Simulation summary

When vanadium (V, which isn't a vacancy) on Si's site in diamond cubic Si [Fd-3m] (charge -1, spin 1, about Td symmetry, nucleus: Si with 4 Si at 2.35 to 2.36 Å, 5.95 Å from the atom with the most spin, mean of 12 alike) is calculated with HSE06 (remark: the isotropic part lacks core polarization), the isotropic ²⁹Si hyperfine coupling a is 2.46 MHz and the axial ²⁹Si hyperfine coupling b (A∥ = a + 2b) is 0.20 MHz. When the complex formed by substitutional Ti on the Si site and a H interstitial (Ti_{Si}–H_{i}) in beta-silicon nitride (charge 0, spin 1/2, about Cs symmetry, nucleus: Si with 4 N at 1.67 to 1.74 Å, 3.2 Å from the atom with the most spin) is calculated with PBEsol on HSE06 geometries (remark: the isotropic part lacks core polarization), the isotropic ²⁹Si hyperfine coupling a is -37.5 MHz and the axial ²⁹Si hyperfine coupling b (A∥ = a + 2b) is -2.04 MHz. When the complex formed by a C vacancy defect and a Si vacancy defect (VC–VSi) in 3C-silicon carbide [F-43m] (3C polytype, charge -1, spin 1/2, about Cs symmetry, nucleus: Si with 4 C at 1.83 to 1.91 Å, 1.83 Å from the atom with the most spin, mean of 2 alike) is calculated with PBEsol on HSE06 geometries (remark: the isotropic part lacks core polarization), the isotropic ²⁹Si hyperfine coupling a is 21.3 MHz and the axial ²⁹Si hyperfine coupling b (A∥ = a + 2b) is 0.61 MHz.